First-principles data

| Crystal | Case | Functional | Remark | Result |
|---|---|---|---|---|
| protonolysis reaction RhCl3(g) + CH3OH(g) → Rh(CH3O)Cl2(g) + HCl(g) | - | PW6B95-D3(BJ)//ωB97X-D3(BJ) | the same calculation in ωB97M-V missed its lab check on transition metals' reaction enthalpies; a ground state's spin is unsure | reaction enthalpy ΔHr (298 K) 17.0 kJ mol⁻¹ |
| gas-phase dissociation nPr → CH3CH2CH + H | parent molecule: propyl radical | CCSD(T)//ωB97X-D3(BJ) | not checked against measurements; a ground state's spin is unsure | BDE(0 K) 4.59 eV |
| fluorinated monoclinic HfO2(-111), with 18.3 F per nm² | C atom (bonded to 3 H and C) of intact adsorbed EtSH, coverage 0.76 per nm² | r2SCAN ΔSCF on r2SCAN+rVV10 geometries | not checked against measurements; the surface is metastable, as it has a lower form; a bond of the surface opens | C 1s XPS chemical shift from C bound to 3 H and one C in gas-phase CH3CH2SH 0.14 eV; initial-state part of the C 1s shift (relative to C bonded to 3 H and C in gaseous EtSH) 1.05 eV; final-state (screening) part of the C 1s shift (relative to C bonded to 3 H and C in gaseous EtSH) -0.91 eV |
| InGaZnO4 in a low-density amorphous state at 4.75 g/cm³ | 24 In atoms, defect-free, quenched sample 3 | r2SCAN meta-GGA | such values missed their lab check, which had only other elements; a learned potential made the glass | overall mean magnitude of the ¹¹⁵In NMR quadrupolar coupling C_Q 205 MHz; average magnitude of C_Q(¹¹⁵In) for the 3 In atoms bonded to 4 O 295 MHz; average magnitude of C_Q(¹¹⁵In) for the 17 In atoms bonded to 5 O 193 MHz; average magnitude of C_Q(¹¹⁵In) for the 4 In atoms bonded to 6 O 191 MHz |
| gas-phase reaction Ta(CH3)3Cl2 → Ta(CH3)2Cl2 + CH3 | - | a collision-limit estimate on CCSD(T)//PBE0-D3(BJ) with Lindemann falloff | not checked against measurements | log10 of the upper limit to the rate constant in s⁻¹ at 300 °C in 100 Pa of N2 -3.5 |
| H-passivated Si(001)-(2×1) with rebonded SB step edges | reaction SiHSiH3(g) + H* → SiH2(SiH3)* (insertion in a surface bond) at a surface Si atom that is rebonded to a step, 4.73 nm² cell | r2SCAN+rVV10 | - | bond distance of the new Si-Si bond in the product state 2.34 Å; Si-H bond length of the newly formed bond in the product 1.49 Å |
| an O vacancy in amorphous In-Ga-Zn oxide (In:Ga:Zn = 5:1:3) | mean over sites | HISS | a learned potential made the glass; not checked against measurements | lowest single-hop vacancy migration barrier, charge +2 0.68 eV |
| N_O defect in amorphous In2O3 | at an O site originally bonded to In at 2.12 Å, In at 2.13 Å, In at 2.26 Å, In at 2.36 Å | HSE06 hybrid DFT | a learned potential made the glass; not checked against measurements, and a related check on crystals missed; a single hole may be bound too weakly; one site in one model | charge-state transition level (+1/0) under the CBM 0.32 eV; charge-state transition level (0/-1) under the CBM 0.65 eV; charge-state transition level (+1/0) referenced to the VBM 1.56 eV; charge-state transition level (0/-1) referenced to the VBM 1.23 eV |